Simulation summary

Ca₇CrZr₄O₁₆ (Cm) was studied in HSE06, where its computed band-gap energy equals 3.4 eV.

Within r2SCAN+rVV10, InAsTe₂ (R-3m) is found to have a bulk modulus B_0 of 47 GPa.

tin sesquiselenide (Sn₂Se₃) (P-3m1) was studied in r2SCAN+rVV10, where its bulk modulus B_0 equals 38 GPa.

Ag₂CdSiTe₄ (I-42m) was studied in r2SCAN+rVV10, where its volumetric mass density equals 5.80 g cm⁻³, its formation energy ΔE_cp relative to the most competing phases equals 12 meV/atom and its cohesive energy of the solid equals 2.97 eV/atom.

BiSbTe₃ (R3m) was studied in HSE06+D3, where its total magnetic moment per atom equals 0.0 μ_B/atom.

LiNbO3-type zinc metastannate (R3c) was studied in HSE06, where its computed band-gap energy equals 3.1 eV. Experiment gives it a band gap of 3.4 eV.

Within r2SCAN, Y₂ZrN (Immm) is found to have a Wulff shape elongation of 1.05, a Wulff shape flatness of 1.355, a proportion of the equilibrium particle surface occupied by the dominant facet type of 25 %, an average surface energy γ_avg of the Wulff particle of 1.30 J/m2, an E_form (5 nm NP) of -0.682 eV/atom and a Wulff shape sphericity Ψ of 0.92.

Within HSE06, Mg₇TeBr₁₂ (R-3) is found to have a computed band-gap energy of 4.5 eV.